Simulation summary

Formula; Symmetry; Functional; Remark; Calculated E_gap [eV]
Ca2SrAl2As4; C2/m; HSE06; doubtful; 0.6